Calculations on Zn4Te3Se (space group P-43m) with r2SCAN+rVV10 yield an average frequency weighted by the Zn partial VDOS of 141 cm⁻¹, an average frequency weighted by the Te partial VDOS of 119 cm⁻¹ and an average frequency weighted by the Se partial VDOS of 151 cm⁻¹.
Calculations on MnCoRhGa (space group F-43m) with r²SCAN yield an average frequency weighted by the Mn partial VDOS of 218 cm⁻¹, an average frequency weighted by the Co partial VDOS of 188 cm⁻¹, an average frequency weighted by the Rh partial VDOS of 164 cm⁻¹ and an average frequency weighted by the Ga partial VDOS of 180 cm⁻¹.
With r²SCAN, we obtain for Ta$_{3}$AlC$_{2}$ MAX phase an average frequency weighted by the Ta partial VDOS of 160 cm⁻¹, an average frequency weighted by the Al partial VDOS of 260 cm⁻¹ and an average frequency weighted by the C partial VDOS of 646 cm⁻¹.
Calculations on ZrSiS (space group P4/nmm) with r²SCAN yield an average frequency weighted by the Zr partial VDOS of 189 cm⁻¹, an average frequency weighted by the Si partial VDOS of 304 cm⁻¹ and an average frequency weighted by the S partial VDOS of 275 cm⁻¹.
Calculations on Cs$_{2}$NaMnF$_{6}$ (space group C2/m) with r2SCAN+U yield an average frequency weighted by the Cs partial VDOS of 66 cm⁻¹, an average frequency weighted by the Na partial VDOS of 209 cm⁻¹, an average frequency weighted by the Mn partial VDOS of 302 cm⁻¹ and an average frequency weighted by the F partial VDOS of 247 cm⁻¹.
With r²SCAN, we obtain for NiPdSi$_{2}$ (space group P2$_{1}$/m) an average frequency weighted by the Ni partial VDOS of 193 cm⁻¹, an average frequency weighted by the Pd partial VDOS of 150 cm⁻¹ and an average frequency weighted by the Si partial VDOS of 293 cm⁻¹.
With r²SCAN, we obtain for potassium nitrite (space group Cm) an average frequency weighted by the K partial VDOS of 119 cm⁻¹, an average frequency weighted by the N partial VDOS of 610 cm⁻¹ and an average frequency weighted by the O partial VDOS of 391 cm⁻¹.
With r²SCAN, we obtain for CuRu$_{2}$(P$_{2}$O$_{7}$)$_{2}$ (space group P-1) an average frequency weighted by the Cu partial VDOS of 127 cm⁻¹, an average frequency weighted by the Ru partial VDOS of 257 cm⁻¹, an average frequency weighted by the P partial VDOS of 623 cm⁻¹ and an average frequency weighted by the O partial VDOS of 526 cm⁻¹.
With r²SCAN, we obtain for Sr$_{2}$OsH$_{6}$ (space group Fm-3m) an average frequency weighted by the Sr partial VDOS of 125 cm⁻¹, an average frequency weighted by the Os partial VDOS of 129 cm⁻¹ and an average frequency weighted by the H partial VDOS of 1077 cm⁻¹.
Calculations on Na2BaCuV2O8 (space group C2/c) with r²SCAN yield an average frequency weighted by the Na partial VDOS of 180 cm⁻¹, an average frequency weighted by the Ba partial VDOS of 99 cm⁻¹, an average frequency weighted by the Cu partial VDOS of 197 cm⁻¹, an average frequency weighted by the V partial VDOS of 422 cm⁻¹ and an average frequency weighted by the O partial VDOS of 417 cm⁻¹.
Calculations on zinc borate phosphate (space group Cm) with r²SCAN yield an average frequency weighted by the Zn partial VDOS of 177 cm⁻¹, an average frequency weighted by the B partial VDOS of 893 cm⁻¹, an average frequency weighted by the P partial VDOS of 647 cm⁻¹ and an average frequency weighted by the O partial VDOS of 511 cm⁻¹.
With r²SCAN, we obtain for β-NaFeO2-type zinc germanium dinitride an average frequency weighted by the Zn partial VDOS of 188 cm⁻¹, an average frequency weighted by the Ge partial VDOS of 283 cm⁻¹ and an average frequency weighted by the N partial VDOS of 595 cm⁻¹.
With r²SCAN, we obtain for YAgSe$_{2}$ (space group P2$_{1}$2$_{1}$2$_{1}$) an average frequency weighted by the Ag partial VDOS of 67 cm⁻¹, an average frequency weighted by the Y partial VDOS of 133 cm⁻¹ and an average frequency weighted by the Se partial VDOS of 136 cm⁻¹.
Calculations on TiSe$_{5}$ (space group Cmcm) with r2SCAN+rVV10 yield an average frequency weighted by the Ti partial VDOS of 257 cm⁻¹ and an average frequency weighted by the Se partial VDOS of 141 cm⁻¹.
With r²SCAN, we obtain for Nb$_{7}$Ni$_{6}$ (space group R-3m) an average frequency weighted by the Nb partial VDOS of 165 cm⁻¹ and an average frequency weighted by the Ni partial VDOS of 201 cm⁻¹.
With r²SCAN, we obtain for silver metasilicate (space group P2$_{1}$2$_{1}$2$_{1}$) an average frequency weighted by the Ag partial VDOS of 98 cm⁻¹, an average frequency weighted by the Si partial VDOS of 565 cm⁻¹ and an average frequency weighted by the O partial VDOS of 478 cm⁻¹.
Calculations on CuBSe$_{2}$ (space group C2/m) with r²SCAN yield an average frequency weighted by the Cu partial VDOS of 137 cm⁻¹, an average frequency weighted by the B partial VDOS of 598 cm⁻¹ and an average frequency weighted by the Se partial VDOS of 154 cm⁻¹.
With r2SCAN+rVV10, we obtain for ordered Mg$_{0.5}$Zn$_{0.5}$Te (space group Pmn2$_{1}$) an average frequency weighted by the Mg partial VDOS of 235 cm⁻¹, an average frequency weighted by the Zn partial VDOS of 133 cm⁻¹ and an average frequency weighted by the Te partial VDOS of 103 cm⁻¹.
Calculations on SrMgSe2 (space group R-3m) with r2SCAN+rVV10 yield an average frequency weighted by the Sr partial VDOS of 124 cm⁻¹, an average frequency weighted by the Mg partial VDOS of 181 cm⁻¹ and an average frequency weighted by the Se partial VDOS of 130 cm⁻¹.
With r²SCAN, we obtain for thallium indium sulfide-III an average frequency weighted by the Tl partial VDOS of 42 cm⁻¹, an average frequency weighted by the In partial VDOS of 114 cm⁻¹ and an average frequency weighted by the S partial VDOS of 205 cm⁻¹.
Calculations on thallium tantalum selenide (space group I-43m) with r2SCAN+rVV10 yield an average frequency weighted by the Tl partial VDOS of 39 cm⁻¹, an average frequency weighted by the Ta partial VDOS of 153 cm⁻¹ and an average frequency weighted by the Se partial VDOS of 127 cm⁻¹.
With r²SCAN, we obtain for Mg$_{2}$(SeO$_{3}$)F$_{2}$ (space group Pnma) an average frequency weighted by the Mg partial VDOS of 324 cm⁻¹, an average frequency weighted by the Se partial VDOS of 271 cm⁻¹, an average frequency weighted by the O partial VDOS of 462 cm⁻¹ and an average frequency weighted by the F partial VDOS of 302 cm⁻¹.
Calculations on potassium hexafluoroplatinate (space group P-3m1) with r²SCAN yield an average frequency weighted by the K partial VDOS of 116 cm⁻¹, an average frequency weighted by the Pt partial VDOS of 189 cm⁻¹ and an average frequency weighted by the F partial VDOS of 308 cm⁻¹.
With r2SCAN+rVV10, we obtain for VWSe$_{2}$S$_{2}$ (space group P-6m2) an average phonon frequency of 239 cm⁻¹, a first-moment Debye temperature of 459 K, a max. phononic bandgap width of 36 cm⁻¹, a zero-point energy of 44.5 meV per atom and a heat capacity per unit mass at constant volume and 298 K of 0.289 J/g·K.